Simulation summary

When the reaction O-H* + LaCp3 → O-La(C5H5)2* + CpH (LaCp3 = tris(cyclopentadienyl)lanthanum) on a-SiO2 with a surface OH coverage of 4.1 per nm² (surface cell area 1.45 nm², p = 10 Pa) is calculated with transition-state theory on ωB97M-V//r2SCAN+rVV10 (remark: not checked against measurements; one patch of a glass that a learned potential made; the slab has a lower form), the Arrhenius activation energy for desorption of the gaseous product at 250 °C is 0.59 eV and the log10 of the rate coefficient for desorption of the gaseous product in s⁻¹ at 250 °C is 11.0.